{"compound": "Ni4GeSi3", "space_group": "P2_1", "method": "MACE-MPA-0 (machine-learned potential)", "bulk modulus [GPa]": 157}
{"compound": "zincblende gallium antimonide", "space_group": "F-43m", "system": "(111) biaxial strain, ε∥ = -4.5%, ε⊥ = 0", "measured": "unstrained GaSb (sphalerite, F-43m): band gap = 0.72 eV (at Γ)", "method": "mBJ", "theoretical band gap [eV]": 0.8}